Simulation summary

NiCo2In3 (P4/mmm); PET-OMat-S (machine-learned potential); elastic constant C44 65.76 GPa; Poisson's ratio (Hill average) 0.350; longitudinal speed of sound in a polycrystal 4.220 km/s; transverse speed of sound in a polycrystal 2.024 km/s; elastic Debye temperature 272.4 K
Ni3Sn2Pb (R32); PET-OMat-S (machine-learned potential); elastic constant C44 58.79 GPa; Poisson's ratio (Hill average) 0.345; longitudinal speed of sound in a polycrystal 3.909 km/s; transverse speed of sound in a polycrystal 1.900 km/s; elastic Debye temperature 242.3 K
ordered Ba0.25Sr0.75HfO3 (P4/mmm); MACE-MPA-0 (machine-learned potential); elastic constant C44 84.70 GPa; Poisson's ratio (Hill average) 0.249; longitudinal speed of sound in a polycrystal 6.234 km/s; transverse speed of sound in a polycrystal 3.606 km/s; elastic Debye temperature 490.3 K
ordered Si0.5Ge0.1Sn0.4 (R3m); MACE-MPA-0 (machine-learned potential); elastic constant C44 21.55 GPa; Poisson's ratio (Hill average) 0.341; Vickers hardness (empirical estimate) 3.570 GPa; longitudinal speed of sound in a polycrystal 4.748 km/s; transverse speed of sound in a polycrystal 2.335 km/s; elastic Debye temperature 262.4 K
Zr4AuZn3 (P4/mmm); PET-OMat-S (machine-learned potential); elastic constant C44 62.60 GPa; Poisson's ratio (Hill average) 0.378; longitudinal speed of sound in a polycrystal 4.186 km/s; transverse speed of sound in a polycrystal 1.854 km/s; elastic Debye temperature 233.6 K
CdCo2P2 (I4/mmm); SevenNet-l3i5 (machine-learned potential); elastic constant C44 21.99 GPa; Poisson's ratio (Hill average) 0.392; longitudinal speed of sound in a polycrystal 5.161 km/s; transverse speed of sound in a polycrystal 2.177 km/s; elastic Debye temperature 308.8 K
ordered Cd0.6Hg0.4Te (R3m); PBEsol; elastic constant C44 12.17 GPa; Poisson's ratio (Hill average) 0.349; longitudinal speed of sound in a polycrystal 3.005 km/s; transverse speed of sound in a polycrystal 1.448 km/s; elastic Debye temperature 149.1 K
Pt6AlGe (I-42m); MACE-MPA-0 (machine-learned potential); elastic constant C44 68.54 GPa; Poisson's ratio (Hill average) 0.381; longitudinal speed of sound in a polycrystal 4.166 km/s; transverse speed of sound in a polycrystal 1.826 km/s; elastic Debye temperature 247.3 K